Simulation summary

D022 NbAl3 (I4/mmm) by HISS -> density of states within about 0.4 eV of the Fermi level 0.120 states/eV per atom
RuCu₄Al₁₀ (I4/mmm, #139), point defect Cd_Al (site 1 of 3), substitution level 1/20 by DFT-r2SCAN -> density of states within about 0.4 eV of the Fermi level 0.356 states/eV per atom
Sc₄AgAl₃ (Pmmm, #47), neutral point defect Vac_Al (site 1 of 2), calculated in a cell of 32 atoms by DFT-HSE06 -> density of states within about 0.4 eV of the Fermi level 0.511 states/eV per atom
Sc₃In₅ (Cmmm, #65), point defect Ga_In (site 3 of 3), substitution level 1/20 by optPBE-vdW -> density of states within about 0.4 eV of the Fermi level 0.650 states/eV per atom
L12 TaCo₃ (Pm3̄m, #221) by HSE03 -> density of states within about 0.4 eV of the Fermi level 0.439 states/eV per atom
ordered TaWS₀.₅Se₃.₅ (P3m1, #156), neutral point defect Se_Ta (site 2 of 2), calculated in a cell of 36 atoms by r²SCAN+SOC -> density of states within about 0.4 eV of the Fermi level 0.232 states/eV per atom
CaLa₂In₉ (P4/mmm, #123) by DFT-r2SCAN -> density of states within about 0.4 eV of the Fermi level 0.485 states/eV per atom
Sr₂PtAl (R3m, #160), neutral point defect Vac_Al, calculated in a cell of 28 atoms by DFT-r2SCAN -> density of states within about 0.4 eV of the Fermi level 0.708 states/eV per atom
ordered PtSe₁.₄Te₀.₆ (P3m1, #156) by BEEF-vdW -> density of states within about 0.4 eV of the Fermi level 0.328 states/eV per atom
HfTiN (P3m1) by r²SCAN+D3(BJ)-ATM -> density of states within about 0.4 eV of the Fermi level 0.685 states/eV per atom
Ti₃Ir₂Ge₃ (P6̄2m, #189) by DFT (LDA) -> density of states within about 0.4 eV of the Fermi level 0.620 states/eV per atom
Ba₃Pb₅ (Cmcm, #63), point defect Ag_Pb (11-fold site), substitution level 1/20 by DFT-PBEsol -> density of states within about 0.4 eV of the Fermi level 0.535 states/eV per atom